| formula | space group | method | offset of the lowest direct bandgap above the fundamental bandgap (HSE06 hybrid functional with spin–orbit interaction) [eV] | SOC-induced band gap narrowing (HSE06) [eV] |
|---|---|---|---|---|
| LiMgPO4 | Cmcm | HSE06 with spin-orbit coupling | 0.24 | 0.00 |
| MgTeO4 | Cmmm | HSE06 with spin-orbit coupling | 0.00 | -0.01 |
| Pb3Ta2Nb2O13 | Cm | HSE06 with spin-orbit coupling | 0.01 | 0.19 |
| TlInBr4Cl2 | C2 | HSE06 with spin-orbit coupling | 0.13 | 0.07 |